Calculated properties

m-HfO<sub>2</sub>, F<sub>O</sub>–La<sub>Hf</sub>, charge -1, spin 1/2, on the O site with 3 Hf at a mean 2.08 Å, about C1 symmetry, nucleus: F with 2 Hf at 2.12 to 2.20 Å, 1 La at 2.34 Å and 1 O at 2.42 Å, part of the defect, 2.12 Å from the atom with the most spin by PBEsol on HSE06 geometries (remark: this charge is never the stable one; in a test radical the isotropic part was over 25% off the all-electron value) -> Fermi contact hyperfine constant for ¹⁹F 10.6 MHz, axial component b of the fluorine-19 hyperfine interaction (A∥ = a<sub>iso</sub> + 2b) 5.71 MHz
GaN, F<sub>N</sub>–P<sub>N</sub>, charge +1, spin 1/2, about C1 symmetry, nucleus: F with 3 Ga at 1.99 to 2.29 Å, part of the defect, 2.53 Å from the atom with the most spin by DD-PBE0 on HSE06 geometries (remark: this charge is never the stable one) -> Fermi contact hyperfine constant for ¹⁹F 1085 MHz, axial component b of the fluorine-19 hyperfine interaction (A∥ = a<sub>iso</sub> + 2b) 102 MHz, site spin magnetisation (Voronoi-cell integration) 0.106 electrons
monoclinic ZrO<sub>2</sub> (P2<sub>1</sub>/c), F<sub>O</sub>–Sc<sub>Zr</sub>, charge +1, spin 1/2, on the O site with 3 Zr at a mean 2.09 Å, about C1 symmetry, nucleus: F with 2 Zr at 2.18 to 2.29 Å and 1 Sc at 2.19 Å, part of the defect, 2.79 Å from the atom with the most spin by DD-PBE0 on HSE06 geometries -> Fermi contact hyperfine constant for ¹⁹F 12.4 MHz, axial component b of the fluorine-19 hyperfine interaction (A∥ = a<sub>iso</sub> + 2b) 15.0 MHz, site spin magnetisation (Voronoi-cell integration) 0.007 electrons
α-Al<sub>2</sub>O<sub>3</sub> (R-3c), C<sub>Al</sub>–F<sub>O</sub>, charge +1, spin 1/2, about C1 symmetry, nucleus: F with 3 Al at 1.85 to 2.11 Å, part of the defect, 2.97 Å from the atom with the most spin by HSE06 (remark: in a test radical the isotropic part was over 25% off the all-electron value) -> Fermi contact hyperfine constant for ¹⁹F 11.4 MHz, axial component b of the fluorine-19 hyperfine interaction (A∥ = a<sub>iso</sub> + 2b) 2.14 MHz